Compound & Functional & Remark & ΔH‡(298 K) relative to separated reactants on the singlet surface [kJ/mol] \\
\hline
protonolysis reaction RuCl₄ + CH₃CH(CH₃)OH → Ru(CH₃CH(CH₃)O)Cl₃ + HCl in the gas phase & PW6B95-D3(BJ)//ωB97X-D3(BJ) & the same calculation in ωB97M-V missed its lab check on activation energies; the saddle lies below the separated products; a ground state's spin is unsure & 6.5 \\